Within HSE06+D3(BJ), neutral antisite S on the Te sublattice (S_{Te}) (site 2 of 2) in W2S3Te (space group P3m1, no. 156) (supercell of 36 atoms) is found to have a calculated widest gap near the Fermi level of 0.366 eV and a calculated gap between filled and empty levels of 0.366 eV.
Within HSE06, the (11-20) face of In2VZr3C2 (space group P3m1, no. 156) (film 4.9 angstroms in thickness) is found to have a density of states within about 0.2 eV of the Fermi level of 0.466 states/eV per atom.
Al6In2AsPSb6 (space group Cm, no. 8) was studied in SCAN+rVV10, where its hole mass (harmonic mean over directions) equals 0.134 m_e.
As substituting for Ge (next to 5 Ge, 2 Mo and 3 Ti) in TiMo2Ge6 (space group C222) (1 in 24) was studied in HSE06, where its substitution energy equals 0.22 eV.
Within r2SCAN, a neutral vacant Ag site (Va_{Ag}) in AgMg3Ba2 (space group R-3m, no. 166) (supercell of 24 atoms) is found to have a mean outward shift of the defect site's first shell of neighbours of 0.183 Å and a largest shift of a host atom of 0.191 Å.
Within r2SCAN, neutral antisite La on the Ga sublattice (La_{Ga}) in Ga2ScLa (space group P4/mmm, no. 123) (32-atom host supercell, chemical potentials taken from the elemental phases) is found to have a defect formation energy of 1.88 eV.
In4IrSc5 (space group P4/mmm, no. 123) was studied in PBEsol, where its volume equals 20.6 Å³/atom.
The (11-20) face of CoTiSi4 (space group R-3m, no. 166) (film 5.4 angstroms in thickness) was studied in optB86b-vdW (remark: doubtful: it includes the strain energy of another functional's geometry), where its surface energy equals 1.98 J/m2.
Within HISS+SOC, the (010) face of SnCsFBr2 (space group P2_1/m, no. 11) (film 6.6 angstroms in thickness) (remark: doubtful: the cells may differ in a second way, such as a distortion that only some of them made, so their differences needn't come from the stated change) is found to have a calculated smallest direct gap of 4.506 eV.
Within r2SCAN, As substituting for N in Sc2TiSnN (space group P4/mmm) (1 in 6) is found to have a substitution energy of 3.53 eV.
Within WC, Pt incorporated on the Ir sublattice (Pt_{Ir}) in Ir4YMg (space group F-43m, no. 216) (Pt doping level: 25%) is found to have a density of states within about 0.4 eV of the Fermi level of 0.754 states/eV per atom.
The (001) face of MgS2 (space group Pa-3, no. 205) (film 12.1 angstroms in thickness) was studied in mTASK, where its ionization energy equals 5.81 eV.
Within PBEsol, In2Ir2Ca (space group Fmmm, no. 69) is found to have a volume of 21.2 Å³/atom.
A two-dimensional structure of Mn2MgO8 (space group P-3m1, no. 164) (1 monolayer) was studied in LDA, where its calculated smallest direct gap equals 1.839 eV.
Within PBEsol+SOC, the (010) face of FeNbP (space group Pnma, no. 62) (film 3.6 angstroms in thickness) is found to have a work function of 4.41 eV.
A neutral O interstitial in Ti2Rh6B (space group Fm-3m) (36-atom cell, from the pure elements) was studied in optPBE-vdW (remark: doubtful: it includes the strain energy of another functional's geometry), where its defect formation energy equals -0.08 eV.